Computed values

Task: estimate the r2SCAN result for PtSi on amorphous Al2O3 (remark: a learned potential made the glass).
Answer: work function of the parted electrode 4.87 eV and unrelaxed work of separation 1.49 J/m²

Task: estimate the r2SCAN+rVV10 with HSE06 band edges result for Pt(110) on top of Bi2Sn2O7(110) (remark: this method failed a lab check: a barrier's change between two metals on one substrate).
Answer: electron barrier 1.27 eV and hole barrier 2.24 eV

Task: estimate the r2SCAN+rVV10 result for a CdBr2(0001) [4H polytype]/CsS(010) stack.
Answer: work of separation 0.184 J/m², shortest distance across 3.32 Å and interface dipole 0.250 eV

Q: What does r2SCAN+rVV10 with HSE06 band edges give for rhombohedral Ga2O3(0001) with a TlAgTe(001) overlayer?
A: The valence offset (film less substrate) is 2.53 eV and the conduction offset (film less substrate) is -1.23 eV.

Task: estimate the r2SCAN+rVV10 with HSE06 band edges result for rhombohedral MoS2(0001) with a Nb2O5(100) overlayer.
Answer: valence offset (film less substrate) -2.87 eV and conduction offset (film less substrate) -0.175 eV

Task: estimate the r2SCAN+rVV10 with HSE06 band edges result for 6H SiC(0001)B with a ZnGa2O4(111) overlayer.
Answer: valence offset (film less substrate) -3.91 eV and conduction offset (film less substrate) -2.41 eV

Task: estimate the r2SCAN result for the (2 1 0) facet of Ga1 In3 N4 (space group Pmn2_1, No. 31).
Answer: surface energy 1.50 J/m²

Task: estimate the r2SCAN+rVV10 result for a PtP2(110)/MoO3(100) stack.
Answer: work of separation 0.588 J/m², shortest distance across 1.56 Å and interface dipole -1.33 eV

Task: estimate the r2SCAN+rVV10 with HSE06 band edges result for Au(111) on top of B(10-11) (remark: this method failed a lab check: a barrier's change between two metals on one substrate).
Answer: electron barrier 1.69 eV and hole barrier 0.368 eV

Q: What does r2SCAN+rVV10 give for a PdHg(110)/BaSnF6(11-20) stack (remark: this method failed a lab check: work of separation)?
A: The work of separation is 0.381 J/m².

Q: What does r2SCAN give for Be2 F17 H4 Li2 Lu3 N1 Na1 (space group P31c, No. 159)?
A: The volume is 10.8 Å³ per atom.

Q: What does r2SCAN+rVV10 give for an In(101)/SrSnO3(010) stack, lattice match 3?
A: The shortest distance across is 2.20 Å and the interface dipole is 0.284 eV.

Q: What does r2SCAN+rVV10 give for a TaIr3(110)/rhombohedral LaAlO3(10-14) stack (remark: this method failed a lab check: work of separation)?
A: The work of separation is 2.65 J/m².

Task: estimate the r2SCAN+rVV10 result for Pnma SrZrO3(010) on C2/c V2Se9(110).
Answer: work of separation 0.741 J/m², shortest distance across 1.76 Å and interface dipole -0.959 eV

Task: estimate the r2SCAN result for B2 Co1 Ta6 (space group P-62m, No. 189).
Answer: calculated band gap 0.00 eV

Task: estimate the r2SCAN+rVV10 result for a Li2S(110)/Bi2TeO5(100) stack.
Answer: work of separation 0.562 J/m², shortest distance across 1.90 Å and interface dipole 0.752 eV

Task: estimate the r2SCAN+rVV10 result for a Pd4Se(110)/SnO2(101) stack, lattice match 2 (remark: this method failed a lab check: work of separation).
Answer: work of separation 1.77 J/m²

Q: What does r2SCAN give for B4 Mo1 Ni2 Ta3 (space group Amm2, No. 38)?
A: The shear modulus is 135 GPa and the Young's modulus is 351 GPa.

Task: estimate the r2SCAN result for the (1 1 1) facet of Hg2 O1 Zr6 (space group Fm-3m, No. 225).
Answer: work function 4.00 eV

Task: estimate the r2SCAN+rVV10 result for a Ta(100)/Y6WO12(01-12) stack (remark: this method failed a lab check: work of separation).
Answer: work of separation 1.78 J/m²

Task: estimate the r2SCAN+rVV10 with HSE06 band edges result for SiC(110) [F-43m] with a ZnF2(110) overlayer.
Answer: valence offset (film less substrate) -4.28 eV and conduction offset (film less substrate) -0.347 eV

Q: What does r2SCAN+rVV10 with HSE06 band edges give for Cmcm ZrSi2(010) on P63mc AlN(10-10), fit 2 (remark: this method failed a lab check: a barrier's change between two metals on one substrate)?
A: The electron barrier is 2.74 eV and the hole barrier is 2.91 eV.

Task: estimate the r2SCAN+rVV10 with HSE06 band edges result for PdTe2(0001) on top of BaTe(100) (remark: this method failed a lab check: a barrier's change between two metals on one substrate).
Answer: electron barrier 1.36 eV and hole barrier 0.686 eV

Task: estimate the r2SCAN+rVV10 with HSE06 band edges result for Cu3AsS4(010) with a MgTe(10-10) overlayer.
Answer: valence offset (film less substrate) -0.661 eV and conduction offset (film less substrate) 1.48 eV

Q: What does r2SCAN+rVV10 give for a BaAu2P4(001)/SrTiO3(110) stack?
A: The shortest distance across is 1.60 Å.

Q: What does r2SCAN+rVV10 with HSE06 band edges give for NbPd3(001) on top of V2MoO8(100) (remark: this method failed a lab check: a barrier's change between two metals on one substrate)?
A: The electron barrier is 0.0450 eV and the hole barrier is 1.90 eV.

Task: estimate the r2SCAN+rVV10 result for a ZnO(11-20)/ferroelectric orthorhombic HfO2(210) stack, lattice match 3.
Answer: work of separation 1.63 J/m², shortest distance across 1.96 Å and interface dipole -0.362 eV

Q: What does r2SCAN+rVV10 give for the interface between Cu(111) and Ti2N(101)?
A: The work of separation is 2.84 J/m², the work of adhesion (at most twice the metal's surface energy) is 2.84 J/m², the contact angle is 57.7 degrees and the spacing is 2.06 Å.

Q: What does r2SCAN+rVV10 with HSE06 band edges give for Ta2GaC(0001) on top of InGaP2(112) [zincblende (110)] (remark: this method failed a lab check: a barrier's change between two metals on one substrate)?
A: The electron barrier is 0.576 eV and the hole barrier is 1.20 eV.

Task: estimate the r2SCAN+rVV10 result for a NaH(100)/CaO(100) stack, lattice match 2.
Answer: work of separation 0.587 J/m², shortest distance across 2.36 Å and interface dipole 0.253 eV

Task: estimate the r2SCAN+rVV10 with HSE06 band edges result for Hf2Si(101) on top of MgGeN2(100) (remark: this method failed a lab check: a barrier's change between two metals on one substrate).
Answer: electron barrier 1.63 eV and hole barrier 2.54 eV

Task: estimate the HSE06 + spin-orbit coupling result for the AlxGa1−xN (x = 0.625)/AlN heterojunction on a (10−10) Al0.3125Ga0.6875N substrate (remark: this method failed a lab check: barrier for holes).
Answer: hole barrier from the first layer into the second 0.291 eV